Calculated properties

We ran r²SCAN on r²SCAN+rVV10 geometries on an isolated slab of 6 cation layers cleaved from bulk rutile TiO2 (P42/mnm) along the (110) plane (1 Zn_Ti and 1 V_O in a bare 2×1 cell of 38 Å², dopants in the first subsurface cation layer) (remark: not checked against measurements) and found that its solution energy (taking up wurtzite ZnO and giving off rutile TiO2) is 1.881 eV per Zn and its dopant-induced shift in the vacuum-level step ΔE_vac (dopant side minus far side) is 0.48 eV.

When the reaction Si2H6* → SiH3SiH2* + H* on Si-terminated tetragonal WSi2(112) precovered with 8.0 Cl per nm² (1.24 nm² cell) is calculated with r²SCAN+rVV10//rev-vdW-DF2 (remark: not checked against measurements; the surface itself rearranges; the layer rearranges into a lower form than its reference; the layer rearranges into a higher form than its reference, and a lower one may exist; the layer has a lower arrangement that the search missed; may include a further rebuilding of the surface), the reaction energy at infinite separation of the adsorbed species is 0.36 eV.

When SiCl2I on the Co/Si-terminated (110) surface of CoSi2 is calculated with r²SCAN+rVV10//rev-vdW-DF2 (remark: the same calculation in rev-vdW-DF2 missed its lab check; some starts fell apart, so it may be short-lived), the ΔEf [HCl(g)/SiH4(g)/HI(g)/H2(g) reference] is -4.08 eV.

We ran PBEsol ΔSCF on r²SCAN+rVV10 geometries on an Al atom (bonded to 3 N of the surface) of reacted AlMe2(OiPr) (split into Al (on N), 2 × CH3 (on Si) and C3H7O (on Si)) on clean β-Si3N4(0001) surface (0.67 nm⁻² coverage) (remark: its lab check passed, but had no case like this; the surface is metastable, as it has a lower form; its calibration, in a metal, may not carry over; other products may be lower) and found that its Al 2p3/2 core ionization energy (relative to the vacuum level of the surface with no adsorbate, calibrated using one experimental peak) is 80.21 eV.

We ran rev-vdW-DF2 on the surface reaction (CH3)3CNH2* → CH3C(CH2)(CH3)NH2* + H* over Mo(110) in the presence of 2.3 adsorbed acac groups per nm² (1.75 nm² cell, acac: acetylacetonate) (remark: this method missed its lab check on clean surfaces' barriers; the layer has a lower arrangement that the search missed) and found that its energy barrier for the surface reaction from the adsorbed initial state is 0.74 eV.

When GaMe3 adsorbed on fluorinated rutile GeO2(110), with 5.6 terminal F and 5.6 bridging F per nm² (molecularly adsorbed at 0.93 per nm²) is calculated with r²SCAN+rVV10 (remark: not checked against measurements; the gap nearly closes, so it's sensitive to the cell and method; depends on the slab's thickness), the ΔE_ads (negative means binding) is -0.57 eV.

We ran HSE06-D3(BJ)//r²SCAN+rVV10 with a ωB97M-V cluster correction on the etch step (*Si)2(*SiH)Si• + HCl(g) → (*Si)2(*SiH)SiCl + H(g) (the dangling bond taking Cl from HCl) on H/Si(100)-(2×1) with H-Si-Si-H dimers (lateral cell size: 1.18 nm²) (remark: not checked against measurements) and found that its adsorption energy of the pre-reaction complex (negative if exothermic) is -0.18 eV, its ΔE_rxn with reactants and products at infinite separation is 0.24 eV, its ΔE (separated reactants → adsorbed products) is 0.27 eV and its desorption energy of the gas-phase product is -0.04 eV.

When the reaction Ge-Se + HCl → Ge-Cl + H-Se of one molecule with one Ge-Se bond in GeSe2 (amorphous) (for cleavage of one 2.44 Å bond selected for a low transition-state energy, where the attacked Ge has 2 Se neighbors and the departing Se has 2 Ge neighbors, with an Ge–Se–Ge angle of 94°) is calculated with r²SCAN+rVV10 (remark: a learned potential made the glass), the ZPE correction to the energy of the reactant complex (relative to the isolated molecule and pristine glass) is 0.03 eV.

We ran r2SCAN on As on the Ga sublattice at the As-terminated core of the 60° perfect dislocation in gallium arsenide (GaAs) [F-43m] (Burgers vector 1/2⟨110⟩, line along ⟨110⟩, glide plane (111), core structure: glide set, with a 5/7 ring and a single period, one defect per 16.0 Å of line) (remark: this method missed its lab check in Si) and found that its defect–dislocation binding energy at EF = EV + 0.16 eV, positive for attraction is 0.90 eV and its defect–dislocation binding energy at EF = EV + 0.72 eV, positive for attraction is 1.03 eV.

When interstitial Cu at the Σ3 (111)[1-10] symmetric tilt grain boundary in rock-salt TiN (area per solute atom of 0.70 nm²) is calculated with PBEsol (remark: not checked against measurements; the fracture surfaces are metastable), the Rice-Wang strengthening energy per solute atom (positive = strengthening, negative = embrittling), solute in its most stable site on either fracture surface is -7.78 eV.

We ran HSE06 on an N dangling bond (backed by three Ga) with added F near the interface of SiO2 on the polar faces of GaN (1.1 Å into the GaN from interface 2, the N face, (000-1), of GaN against SiO2) (remark: one site in one model; one charge is only metastable; a lower structure may be missing; the carrier is trapped on other atoms nearby; this method missed its lab check) and found that its Fermi level position above the GaN VBM where the stable charge state changes between +2 and +1 is -0.33 eV.

When an O vacancy holding one H in amorphous In-Ti oxide (In:Ti = 5:1) (mean of the values at the individual sites) is calculated with DD-PBE0 + transition-state theory with r²SCAN prefactors (remark: a learned potential made the glass; not checked against measurements; in r2SCAN it would probably ionise first at some sites), the common logarithm of the jump frequency in s⁻¹, lowest-barrier step from H on a metal to a hydroxyl group, charge +1, 100 °C is -0.9, the common logarithm of the jump frequency in s⁻¹, lowest-barrier step from H on a metal to a hydroxyl group, charge +1, 250 °C is 3.1 and the common logarithm of the jump frequency in s⁻¹, lowest-barrier step from H on a metal to a hydroxyl group, charge +1, 400 °C is 5.4.

We ran RPBE//rev-vdW-DF2 on the reaction Ir(cod)(Cp)* → Ir(Cp)* + cod* on Ir(100) (cod: 1,5-cyclooctadiene) (remark: only an estimate, as no saddle converged) and found that its energy barrier for the surface reaction from the adsorbed initial state is 3.77 eV and its energy of the activated complex relative to the reactant in the gas phase is 3.70 eV.

We ran harmonic transition-state theory on RPBE//rev-vdW-DF2 on the reaction AlH2(hfac)* → AlH2* + hfac* on Al/Cu-terminated η2-CuAl(001) (axes b < c < a) (hfac: hexafluoroacetylacetonate) (remark: only an estimate, as no saddle converged) and found that its log10 kf(200 °C) in s⁻¹ is 1.1, its log10 kf(300 °C) in s⁻¹ is 3.2, its log10 kf(400 °C) in s⁻¹ is 4.7, its common logarithm of the rate constant of the back reaction in s⁻¹ per site, at 300 °C and unit coverages is 8.0 and its log10 of the reactive sticking probability at 300 °C is -2.1.

We ran r²SCAN+rVV10 with PBEsol's Born charges and ε∞ on defective SrHfO3 in the perovskite structure with 1 O vacancy and 2 Hf-site Er per 8 f.u. (most stable configuration found, fully relaxed, Pm symmetry, pseudocubic a ≤ b ≤ c, clamped single-domain values at 0 K) (remark: this method missed its lab check) and found that its lowest principal static dielectric constant is 22.6, its principal static dielectric constant ε2 (ε1 ≤ ε2 ≤ ε3) is 25.7 and its static relative permittivity εr (maximum principal value) is 29.3.

When the aqueous cleavage of the Si-C bond of Si(OH)F2-CH2SiH3 (a cluster model of SiC or SiCO) by OH⁻ with N(CH3)4⁺ (associative route in 1 M pre-associated etchant with 3 extra explicit solvent waters) is calculated with r²SCAN-D4/SMD//B3LYP-D4 (remark: this method missed its lab check; the change with temperature is unreliable), the decadic logarithm of the Eyring–Polanyi rate per bond in s⁻¹ at 80 °C with the pre-formed etchant complex at 1 mol dm⁻³ is -4.6.

When the reaction C=C + NH3 → C(NH2)-CH of one molecule with one C=C bond in hydrogenated amorphous carbon (a-C:H, 36 at.% H, C96H54 cell) (typical C=C site, d = 1.32 Å, attacked C bonded to 3 C, opposite C bonded to 3 C at 116° and 126° to the C=C bond) is calculated with PBE0-D3(BJ) on r²SCAN+rVV10 geometries (remark: not checked against measurements; the glass is a bond-switching model), the relative energy ΔE of the reactant complex (free gas + empty glass = 0) is -0.40 eV.

When AlF adlayer on Al-terminated NiAl(100) (periodic surface cell of 1.0 square nanometres) is calculated with r²SCAN+rVV10//rev-vdW-DF2 (remark: not checked against measurements), the mean energy of adsorption per adsorbed species at 1.0 nm⁻² (more negative = stronger binding, zero = unbound) is -2.88 eV, the mean energy of adsorption per adsorbed species at 4.0 nm⁻² (more negative = stronger binding, zero = unbound) is -2.77 eV, the mean energy of adsorption per adsorbed species at 8.0 nm⁻² (more negative = stronger binding, zero = unbound) is -2.69 eV, the mean energy of adsorption per adsorbed species at 10.0 nm⁻² (more negative = stronger binding, zero = unbound) is -2.69 eV, the mean energy of adsorption per adsorbed species at 11.0 nm⁻² (more negative = stronger binding, zero = unbound) is -2.65 eV and the mean energy of adsorption per adsorbed species at 12.1 nm⁻² (more negative = stronger binding, zero = unbound) is -2.55 eV.

We ran r2SCAN on yttrium diffusion by exchange with a vacancy in OsAl [Pm-3m] (substitutional on the Os site, paired with an Os vacancy, chemical potentials limited by the elemental phases or spontaneous vacancy formation, competing compounds neglected) (remark: this method missed its lab check; an upper bound; diffusion in real samples may be far faster) and found that its activation energy of diffusion with equilibrium vacancies, Os-rich is 3.98 eV and its activation energy of diffusion with equilibrium vacancies, Al-rich is 3.09 eV.

We ran HSE06 ΔSCF on r²SCAN+rVV10 geometries on a Cl atom (bonded to Si of the surface) of the adsorbed product of the step HfCl4 → HfCl3* + Cl* on bare α-quartz SiO2(0001), closed by siloxane bridges (coverage 0.70 per nm²) (remark: its lab check passed, but had no case like this; the product may have lower forms) and found that its Cl 2p3/2 core ionization energy (relative to the vacuum level of the surface with no adsorbate, calibrated using one experimental peak) is 205.65 eV.

We ran HSE06 on a Si dangling bond (backed by three Si) near the interface of HfO2 on Si(001) (0.7 Å into the Si from interface 2, the lower (001) face of Si against HfO2, total charge 0, reaction: Si-H + H2O → Si-OH + H2) (remark: one path at one site in one model; an end point may not be fully relaxed; more than one step, with one saddle converged; not checked against measurements) and found that its Ea (forward) is 0.74 eV.

When P on O's site in bixbyite In2O3 [Ia-3] (charge +3, P relaxed off the site, like an interstitial beside a vacancy, no free-carrier scattering, 1e20 defects/cm³) is calculated with HSE06 (partly with r²SCAN force constants) + T-matrix and Boltzmann transport (remark: the same calculation in r2SCAN missed its lab check on dopants that give free carriers; the defect's scattering is probably a little low), the κph at 300 K for a 20 nm phonon-boundary scattering length is 2.78 W/(m K), the κph at 300 K for a 100 nm phonon-boundary scattering length is 3.85 W/(m K) and the κph at 300 K for a 1000 nm phonon-boundary scattering length is 5.89 W/(m K).

When gaseous Te(NHMe)2 (name: bis(methylamido)tellurium) is calculated with binary-encounter-Bethe (BEB) theory on G0W0 levels//ωB97X-D3(BJ) (remark: not checked against measurements), the total cross section for ionization by electron impact at 8 eV is 0.00367 Å², the total cross section for ionization by electron impact at 10 eV is 0.900 Å², the total cross section for ionization by electron impact at 12 eV is 2.15 Å², the total cross section for ionization by electron impact at 15 eV is 4.16 Å², the total cross section for ionization by electron impact at 20 eV is 7.92 Å² and the total cross section for ionization by electron impact at 30 eV is 13.0 Å².

We ran RPBE on a single Rh adatom at an A step (with a square microfacet) of Ni(111) (remark: the same calculation in r2SCAN+rVV10 missed its lab check on barriers) and found that its Ed on the upper terrace (hop mechanism) is 0.038 eV, its hopping activation energy along the base of the step is 0.510 eV, its downhill hopping barrier across the step, from the upper edge is 0.693 eV, its ES barrier for descent by hopping, E_saddle(step) − E_saddle(terrace) is 0.558 eV, its step-descent barrier by exchange, from the upper step edge is 0.193 eV and its Ehrlich-Schwoebel (ES) barrier, exchange mechanism, as descent saddle minus terrace saddle is 0.057 eV.

When a Zn atom (bonded to 4 O; 3.63 Å from the defect) at an O vacancy with one H 4.0 Å away (charge -1; as H on metal; the missing O was bonded to 1 In, 1 Ga and 1 Zn; the metals nearest to the vacant site are Ga at 1.4 Å, In at 1.7 Å, Zn at 2.2 Å, Zn at 3.3 Å and In at 3.5 Å) in a-InGaZnO4 is calculated with r2SCAN (remark: not checked against measurements; a learned potential made the glass; metals trap two of the electrons, and in HSE06 such forms are almost never as stable as charge +1; without the cell's charged background, about 0.2 eV higher per unit of positive charge; with the core hole its sign may differ), the initial-state chemical shift of the Zn 1s binding energy from its mean in the defect-free film is -0.24 eV and the change in the atom's initial-state Zn 1s binding energy on introducing the defect is 0.09 eV.

We ran rev-vdW-DF2 on C2 adsorbed on Ru/Si-terminated CsCl-type RuSi(110) precovered with 14.4 Si per nm² (periodic surface cell of 0.97 square nanometres) and found that its net charge of the adsorbed species by Bader analysis is -2.83 e, its adsorption-induced work function change is 0.06 eV and its maximum harmonic vibrational wavenumber of the adsorbate is 1305 cm⁻¹.

We ran RPBE on r²SCAN+rVV10 geometries on a shorted FeCAP made of (001)-oriented Pca21 ZrO2 and (111)-oriented, titanium-terminated TiN electrodes (8 cation planes thick, rock-salt TiN strained to fit the film, abrupt single-domain model, polarization counted from cubic fluorite, with 1/2 O added and 1/2 H added for each outermost cation at its top interface, polarized away from the top interface) (remark: not checked against measurements; a band edge is near the Fermi level in r2SCAN+rVV10, so carriers may spill into the film; electrons in the film probably pin an interface's barrier; a band edge is near the Fermi level in r2SCAN+rVV10, so carriers may spill into the film in the reference capacitor; electrons in the film probably pin an interface's barrier in the reference capacitor) and found that its change in conduction band offset at the top electrode relative to the stoichiometric interface is -0.01 eV.

When the reaction RhCp(CO)2* + O* → Rh(CO)2* + cyclo[CH(O)CHCHCHCH]* on Rh(211) is calculated with optB88-vdW//rev-vdW-DF2 (remark: this method puts whole depositions too far uphill; a bond is so stretched that an adsorbate may be little more than its pieces), the reaction energy at infinite separation of the adsorbed species is 0.71 eV.

When the gas-phase protolysis TaH3Cp2 + HI → TaH3CpI + CpH is calculated with ωB97X-D3(BJ), the ΔrS(298 K, 1 bar) is 54.1 J/(mol K) and the ΔZPE of reaction is 5.1 kJ mol⁻¹.

We ran PBEsol on monolayer SiGeS2 in the SnS structure, Si and S on top, Ge and S at the bottom (structural relaxation initialized in a polar state) (remark: not checked against measurements; another form is lower than the polar one) and found that its VBM relative to the vacuum level above is -5.365 eV and its E_CBM − E_vac (top side) is -4.194 eV.

We ran ωB97X-D3(BJ) on the transition state of the gas-phase oxidative addition Ir(acac) + CH4 → IrH(acac)(CH3) (singlet path, step 2 of 2; acac: acetylacetonate) and found that its C-H bond length (bond that breaks during the reaction) is 1.33 Å, its MBO(C–H) for the bond broken during the reaction is 0.46, its r(Ir–C) for the bond made in the reaction is 2.20 Å, its Mayer bond order (MBO) of the Ir–C bond created during the reaction is 0.57, its r(Ir–H) for the bond made in the reaction is 1.62 Å and its Mayer bond order (MBO) of the Ir–H bond created during the reaction is 0.57.

We ran RPBE-D3(0) on r²SCAN+rVV10 geometries on one He atom on free-standing monolayer h-BN with a 13-atom hole (the three rings about one B) whose 9 rim atoms each carry one H (remark: r2SCAN+rVV10 missed its lab check on the few such cases measured) and found that its physisorption energy (negative if bound) is -0.048 eV.